Calculated properties

isolated Mg atom on defective free-standing ML InSe (one V_Se, upper face), adatom arriving from the upper side, at its relaxed position | r2SCAN+rVV10 | Bader charge of Mg: 1.51 e | Hirshfeld moment of Mg: 0.00 μB | net spin moment: 0 μB | shortest Mg-Se distance: 2.46 Å | shortest Mg-In distance: 2.83 Å
Mg_i in amorphous In₂O₃, charge state +2, averaged over cells | r2SCAN meta-GGA (remark: a learned potential made the glass) | Bader charge of Mg (at the transition state of migration): 1.73 e | net spin moment (at the transition state of migration): 0 μB | distance from Mg to its nearest atom (at the transition state of migration): 1.93 Å | strain energy of the glass (at the transition state of migration): 3.79 eV
lone magnesium atom on a free-standing one-layer 1T-HfS₂ membrane with two S vacancies, one in each face and as near each other as possible, at its adsorption site | r2SCAN+rVV10 | Bader charge of Mg: 0.91 e | Hirshfeld moment of Mg: 0.10 μB | net spin moment: 0 μB | shortest Mg-S distance: 2.53 Å | shortest Mg-Hf distance: 3.01 Å
indium gallium zinc oxide (InGaZnO₄) (space group No. 10), Oᵢ–Mg_Zn complex, Ga and Zn ordered in rows, charge -2, atom: Mg with 6 O at 2.00 to 2.22 Å, part of the defect | r2SCAN meta-GGA | Bader charge of Mg (ground state): 1.69 e
gallium nitride (GaN) (space group No. 186), Ga-site Mg at the (0001) ESF, net charge -1 e | r2SCAN meta-GGA | Bader charge of Mg (on the site nearest the fault plane): 1.69 e | distance from Mg to its nearest atom (on the site nearest the fault plane): 2.031 Å | Bader charge of Mg (far from the fault): 1.70 e | distance from Mg to its nearest atom (far from the fault): 2.034 Å
MgO (space group Fm-3m), vacancy of Mg next to a vacancy of O, charge 0, atom: Mg with 6 O at 1.98 to 2.12 Å, 4.2 Å from the defect | r2SCAN meta-GGA | Bader charge of Mg (ground state): 1.66 e | change in the Bader charge of Mg (from the perfect crystal): -0.01 e
low quartz (O₂Si), Sn_Si–Mg_Si complex, charge -2, atom: Mg with 4 O at 1.87 to 1.93 Å, part of the defect | r2SCAN meta-GGA | Bader charge of Mg (ground state): 1.66 e
Mg substituted at the Cu position in non-crystalline Cu₅₀Ta₅₀, sample mean, one value per site | r2SCAN meta-GGA (remark: a learned potential made the glass) | Bader charge of Mg: 1.53 e | Bader volume of Mg: 5.2 Å³ | magnetic moment of Mg: 0.0 μB | distance from Mg to its nearest atom: 2.48 Å